First-principles data

## AgLi4Lu in P6/mmm, hexagonal
SOGGA results
remark: doubtful: the cell and its end members may not have kept one structure
energy relative to the composition-weighted average of LuAg5 and LuLi5 in their C2/m forms: -31.96 meV/atom